Calculated properties

[LAK on r²SCAN geometries] amorphous InGaZnO4 cooled from the melt at 270 K/ps, O atom (neighbours Ga at 1.83 Å (which has 4 O), Zn at 1.93 Å (4 O), In at 2.14 Å (4 O); 2.96 Å from the defect) at an O vacancy holding one H (charge 0; as H on metal; the missing O was bonded to 2 In and 2 Zn; nearest metals Zn at 1.7 Å, Zn at 1.8 Å, Ga at 2.7 Å, In at 2.7 Å and Ga at 3.3 Å) (remark: not checked against measurements; a learned potential made the glass; it may ionize in a larger cell; this form is never the stable one in HSE06): ¹⁷O a_iso = -127 MHz, principal value of A(¹⁷O) with the smallest magnitude = -111 MHz, ¹⁷O HFC tensor principal value of intermediate magnitude = -112 MHz, principal value of A(¹⁷O) with the largest magnitude = -159 MHz
[RPBE on r²SCAN geometries] IrSi (No. 62), interstitial vanadium diffusion, axes b < a < c (remark: not checked against measurements): barrier to long-range 3D migration = 1.58 eV, transition-state solution energy of V, highest saddle, vs. elemental bulk V = 3.04 eV